Computed values

At the r2SCAN with semicore states level, a Zn atom (bonded to 4 O at 1.91 to 2.11 Å) in amorphous InGaZnO4 (melt-quench model no. 5, without defects) (remark: such values missed their lab check; a learned potential made the glass) shows a quadrupole coupling C_Q of ⁶⁷Zn of 25.1 MHz.
According to HSE06-D3(BJ)//r2SCAN+rVV10, the reaction MoOF4 → MoOF3* + F* at a full inhibitor layer of (dimethylamino)trimethylsilane (bound by SiMe3(NMe2) + H* → SiC3H9* + C2H7N; 2.8 per nm²) on amorphous SiO2 surface with an OH density of 4.1 nm⁻² (cell footprint 1.45 nm²) (remark: not checked against measurements; an unconfirmed saddle; one patch of a glass that a learned potential made; the slab has a lower form) has a transition-state energy (relative to the separated reactants) of 0.61 eV, an activation barrier (from the adsorbed state) of 1.15 eV and a shift of the transition-state energy by the inhibitor (inhibited less uninhibited surface, each at its best site) of 0.77 eV.